{"compound": "SnMgCu₂Te₄(001) slab", "space_group": "I4̄2m", "method": "band alignment (HSE06, as a correction to r2SCAN+rVV10)", "margin for making hydrogen at pH 7 by HSE06 [eV]": -0.15, "margin for making oxygen at pH 7 by HSE06 [eV]": -0.14, "limiting margin for splitting neutral water by HSE06 at the most stable face [eV]": -0.15}
{"compound": "Bi2Te3", "space_group": "Pnma", "system": "(100) surface", "method": "band alignment (HSE06, as a correction to r2SCAN+rVV10)", "margin for making hydrogen at pH 7 by HSE06 [eV]": -0.08, "margin for making oxygen at pH 7 by HSE06 [eV]": -0.45, "limiting margin for splitting neutral water by HSE06 at the most stable face [eV]": -0.45}
{"compound": "zinc-blende GaAs", "space_group": "F-43m", "system": "(110) surface", "method": "band alignment (HSE06, as a correction to r2SCAN+rVV10)", "margin for making hydrogen at pH 7 by HSE06 [eV]": 0.36, "margin for making oxygen at pH 7 by HSE06 [eV]": 0.01, "limiting margin for splitting neutral water by HSE06 at the most stable face [eV]": 0.01}
{"compound": "arsenic(III) selenide(100) slab", "space_group": "Pnma", "method": "band alignment (HSE06, as a correction to r2SCAN+rVV10)", "margin for making hydrogen at pH 7 by HSE06 [eV]": -0.04, "margin for making oxygen at pH 7 by HSE06 [eV]": -0.01, "limiting margin for splitting neutral water by HSE06 at the most stable face [eV]": -0.04}
{"compound": "Ga₃CuAs₂Te₂(100) slab", "space_group": "Fmm2", "system": "against: water", "method": "band alignment (HSE06, as a correction to r2SCAN+rVV10)", "remark": "from the mean of two faces 0.3 eV apart", "margin for making hydrogen at pH 7 by HSE06 [eV]": 0.14, "margin for making oxygen at pH 7 by HSE06 [eV]": -0.18, "limiting margin for splitting neutral water by HSE06 at the most stable face [eV]": -0.18}
{"compound": "GaZnAsS(112̄0) slab", "space_group": "R3m", "method": "band alignment (HSE06, as a correction to r2SCAN+rVV10)", "margin for making hydrogen at pH 7 by HSE06 [eV]": 0.56, "margin for making oxygen at pH 7 by HSE06 [eV]": 0.25, "limiting margin for splitting neutral water by HSE06 at the most stable face [eV]": 0.25}
{"compound": "AlZnSbTe(112̄0) slab", "space_group": "R3m", "method": "band alignment (HSE06, as a correction to r2SCAN+rVV10)", "margin for making hydrogen at pH 7 by HSE06 [eV]": 0.89, "margin for making oxygen at pH 7 by HSE06 [eV]": 0.04, "limiting margin for splitting neutral water by HSE06 at the most stable face [eV]": 0.04}
{"compound": "AlHg₂CuSe₄(001) slab", "space_group": "I4̄2m", "system": "against: water", "method": "band alignment (HSE06, as a correction to r2SCAN+rVV10)", "margin for making hydrogen at pH 7 by HSE06 [eV]": -0.52, "margin for making oxygen at pH 7 by HSE06 [eV]": 0.17, "limiting margin for splitting neutral water by HSE06 at the most stable face [eV]": -0.52}
{"compound": "Hg₂MgSe₂S(100) slab", "space_group": "Cmc2₁", "method": "band alignment (HSE06, as a correction to r2SCAN+rVV10)", "margin for making hydrogen at pH 7 by HSE06 [eV]": -0.88, "margin for making oxygen at pH 7 by HSE06 [eV]": 1.01, "limiting margin for splitting neutral water by HSE06 at the most stable face [eV]": -0.88}
{"compound": "olivine-type Cd2GeO4", "space_group": "Pnma", "system": "(100) surface, against: water", "method": "band alignment (HSE06, as a correction to r2SCAN)", "margin for making hydrogen at pH 7 by HSE06 [eV]": -0.04, "margin for making oxygen at pH 7 by HSE06 [eV]": 1.63, "limiting margin for splitting neutral water by HSE06 [eV]": -0.04}
{"compound": "layered lithium niobite(0001) slab", "method": "band alignment (HSE06, as a correction to r2SCAN+rVV10)", "margin for making hydrogen at pH 7 by HSE06 [eV]": 5.05, "margin for making oxygen at pH 7 by HSE06 [eV]": -3.87, "limiting margin for splitting neutral water by HSE06 at the most stable face [eV]": -3.87}
{"compound": "LiAlTe2", "space_group": "I-42d", "system": "(101) surface", "method": "band alignment (HSE06, as a correction to r2SCAN+rVV10)", "remark": "from the mean of two faces 0.9 eV apart; about 0.3 eV less on a face of like energy", "margin for making hydrogen at pH 7 by HSE06 [eV]": 1.26}
{"compound": "defect chalcopyrite zinc gallium telluride(102) slab", "method": "band alignment (HSE06, as a correction to r2SCAN+rVV10)", "margin for making hydrogen at pH 7 by HSE06 [eV]": 0.10, "margin for making oxygen at pH 7 by HSE06 [eV]": 0.32, "limiting margin for splitting neutral water by HSE06 at the most stable face [eV]": 0.10}
{"compound": "TmOBr(001) slab", "space_group": "P4/nmm", "method": "band alignment (HSE06, as a correction to r2SCAN+rVV10)", "margin for making hydrogen at pH 7 by HSE06 [eV]": 1.74, "margin for making oxygen at pH 7 by HSE06 [eV]": 2.53, "limiting margin for splitting neutral water by HSE06 at the most stable face [eV]": 1.74}
{"compound": "chalcopyrite silver gallium ditelluride(110) slab", "method": "band alignment (HSE06, as a correction to r2SCAN+rVV10)", "margin for making hydrogen at pH 7 by HSE06 [eV]": -0.13, "margin for making oxygen at pH 7 by HSE06 [eV]": 0.13, "limiting margin for splitting neutral water by HSE06 at the most stable face [eV]": -0.13}
{"compound": "CdNdKTe₃(100) slab", "space_group": "Cmcm", "system": "against: water", "method": "band alignment (HSE06, as a correction to r2SCAN+rVV10)", "remark": "a learned potential puts a cut that couldn't be used 0.06 J/m² lower", "margin for making hydrogen at pH 7 by HSE06 [eV]": 1.02, "margin for making oxygen at pH 7 by HSE06 [eV]": -0.36, "limiting margin for splitting neutral water by HSE06 [eV]": -0.36}
{"compound": "MoSeS", "space_group": "P-3m1", "system": "(0001) surface", "method": "band alignment (HSE06, as a correction to r2SCAN+rVV10)", "remark": "edges about 0.8 eV deeper on a face of like energy", "margin for making hydrogen at pH 7 by HSE06 [eV]": 0.34, "margin for making oxygen at pH 7 by HSE06 [eV]": -0.56, "limiting margin for splitting neutral water by HSE06 at the most stable face [eV]": -0.56}
{"compound": "α-bismuth trioxide(010) slab", "method": "band alignment (HSE06, as a correction to r2SCAN+rVV10)", "margin for making hydrogen at pH 7 by HSE06 [eV]": 1.82, "margin for making oxygen at pH 7 by HSE06 [eV]": 0.27, "limiting margin for splitting neutral water by HSE06 at the most stable face [eV]": 0.27}
{"compound": "AlGaP₂(100) slab", "space_group": "P4̄m2", "method": "band alignment (HSE06, as a correction to r2SCAN+rVV10)", "margin for making hydrogen at pH 7 by HSE06 [eV]": 0.29, "margin for making oxygen at pH 7 by HSE06 [eV]": 0.70, "limiting margin for splitting neutral water by HSE06 at the most stable face [eV]": 0.29}
{"compound": "ScBiO₄(010) slab", "space_group": "Cmmm", "system": "against: water", "method": "band alignment (HSE06, as a correction to r2SCAN+rVV10)", "margin for making hydrogen at pH 7 by HSE06 [eV]": -2.79, "margin for making oxygen at pH 7 by HSE06 [eV]": 3.35, "limiting margin for splitting neutral water by HSE06 [eV]": -2.79}
{"compound": "PtPS(100) slab", "space_group": "Pbcn", "method": "band alignment (HSE06, as a correction to r2SCAN+rVV10)", "margin for making hydrogen at pH 7 by HSE06 [eV]": 0.32, "margin for making oxygen at pH 7 by HSE06 [eV]": 0.85, "limiting margin for splitting neutral water by HSE06 at the most stable face [eV]": 0.32}